We ran HSE06 on r2SCAN geometries on an O atom (bonded to 2 In and 2 Zn; 3.12 Å from the defect) at an O vacancy holding one H (charge -1; as H on metal; the missing O was bonded to 1 In and 3 Zn; nearest metals Zn at 1.8 Å, Zn at 2.0 Å, Zn at 2.2 Å, In at 2.7 Å and Zn at 3.0 Å) in amorphous In-Zn oxide (In:Zn = 1:5) (remark: such values missed their lab check; a learned potential made the glass; it may ionize in a larger cell; metals trap two of the electrons, and in HSE06 such forms are almost never as stable as charge +1; includes a lasting rearrangement of the glass) and found that its quadrupole coupling C_Q of ¹⁷O is 2.47 MHz. We ran PBEsol on HSE06 geometries on a Si dangling bond (backed by two Ge and one O) with added S (charge -1; 0.9 Å into the amorphous SiO2 from the Si0.75Ge0.25/SiO2 interface at the channel's lower face; nearest its centre are S at 1.0 Å, Si at 1.0 Å and O at 2.2 Å) in a stack of HfO2/SiO2 on Si0.75Ge0.25(001) strained to Si (remark: atoms' shifts narrowly missed their lab check; one small model of the interface; the alloy is an ordered stand-in) and found that its initial-state Si 2p binding-energy shift caused by the defect (mean over 2 atoms 4.1 Å from the defect's centre) is -0.24 eV, its initial-state Hf 4f binding-energy shift caused by the defect (one atom 4.1 Å from the defect's centre) is 0.06 eV, its initial-state O 1s binding-energy shift caused by the defect (one atom 4.2 Å from the defect's centre) is -0.26 eV, its initial-state O 1s binding-energy shift caused by the defect (one atom 4.3 Å from the defect's centre) is -0.09 eV, its initial-state Si 2p binding-energy shift caused by the defect (one atom 4.4 Å from the defect's centre) is -0.24 eV and its initial-state O 1s binding-energy shift caused by the defect (one atom 4.5 Å from the defect's centre) is -0.18 eV. When Y on Al's site next to interstitial O in α-Al2O3 [R-3c] (in its lowest form at each charge) is calculated with HSE06 (remark: the supercell may bias an open shell's anisotropy; not checked against measurements), the transition level above the valence band top at a hydrostatic volume change of -1.5% (+1/0) is 1.232 eV, the transition level above the valence band top at a hydrostatic volume change of +1.5% (+1/0) is 1.178 eV, the transition level above the valence band top at -2% biaxial strain in the (001) plane (+1/0) is 1.202 eV, the transition level above the valence band top at +2% biaxial strain in the (001) plane (+1/0) is 1.010 eV, the transition level above the valence band top at -1% strain under uniaxial stress along [100] in the most favourable orientation (+1/0) is 1.161 eV and the transition level above the valence band top at +1% strain under uniaxial stress along [100] in the most favourable orientation (+1/0) is 1.080 eV. We ran r2SCAN on PBEsol geometries on randomly placed Sb atoms on W sites in W [Im-3m] (12.0 per 100 lattice sites) and found that its density of states at the Fermi level is 0.43 states/(eV atom). When an O atom (bonded to 3 Ga; 3.78 Å from the defect) at interstitial H (charge +1; as a hydroxyl; nearest metals Ga at 2.5 Å, Ga at 2.5 Å, Ga at 2.8 Å, Ga at 2.9 Å and Ga at 3.2 Å) in amorphous Ga2O3 is calculated with LAK on r2SCAN geometries (remark: such values missed their lab check; a learned potential made the glass; includes a lasting rearrangement of the glass), the quadrupole coupling C_Q of ¹⁷O is 5.71 MHz. We ran r2SCAN+rVV10 on a bilayer of GaSe-type GaInS2 (S-Ga-In-S from the bottom) on GaSe sliding from AbbA BccB to AbbA CaaC stacking (sites lettered from the bottom, anions in capitals, strained to a common lattice) (remark: not checked against measurements; the shear stress is rough) and found that its peak interlayer shear stress (out of AbbA BccB stacking) is 299 MPa. We ran finite-field PBEsol on those unreacted Si-H bonds that were held in place (3 per cell) around the step O-H* + HfCl4 → O-HfCl3* + HCl on silicon (100)-(2×1) surface with one OH group and one hydrogen atom per dimer and the groups lined up on one side of the row (1.2 nm² cell) (remark: not checked against measurements; the product may have lower forms; each bond is taken as a local mode) and found that its summed infrared intensity of their stretches (after the step, field normal to the surface) is 19 km/mol. We ran rev-vdW-DF2 on the bond scission of adsorbed CCHCH$_{2}$CHC that gives CCHCHCHC* and H* on platinum (111) (remark: not checked against measurements) and found that its reaction energy (each species adsorbed separately) is 0.12 eV. When a W atom (bonded to 4 N, and to Ru of the surface) of intact adsorbed W(NtBu)2(NMe2)2 on bare Ru(0001) (coverage 0.63 per nm²) is calculated with PBEsol ΔSCF on r2SCAN+rVV10 geometries (remark: its lab check passed, but had no case like this; partly dissociated, with a bond stretched by over 18%; its calibration, in a metal, may not carry over; at best metastable, as a reacted form is lower; less sure for a transition metal in a compound), the core-level W 4f7/2 binding energy (from the Fermi level, calibrated to one measured line) is 32.16 eV. When an O atom (bonded to 1 In and 2 Ga; 2.71 Å from the defect) at an O vacancy holding one H (charge +1; as H on metal; the missing O was bonded to 1 In and 2 Ga; nearest metals Ga at 2.1 Å, In at 2.5 Å, Ga at 2.6 Å, Ga at 3.2 Å and Ga at 3.4 Å) in amorphous In-Ga-Zn oxide (In:Ga:Zn = 1:4:1) is calculated with HSE06 on r2SCAN geometries (remark: such values missed their lab check; a learned potential made the glass), the quadrupole coupling C_Q of ¹⁷O is -4.71 MHz. When oxygen-substituted layered hexagonal AlN, held flat, with O on 6.25% of anion sites and charge-compensating vacancies on 2.08% of cation sites (clamped to the wurtzite phase's (0001) plane at -1% biaxial strain, Al47N45O3 cell) is calculated with HSE06 on r2SCAN+rVV10 geometries (remark: this method missed its lab check), the calculated band gap (counting any defect levels) is 5.05 eV. We ran PBEsol on r2SCAN geometries on vanadium substituting for cobalt in CoSi$_{2}$ [Fm-3m] (rich limits set by the pure elements or spontaneous vacancies, ignoring other compounds) (remark: not checked against measurements) and found that its solution energy (Co-rich, V from bulk V) is 2.46 eV and its solution energy (Si-rich, V from bulk V) is 0.72 eV.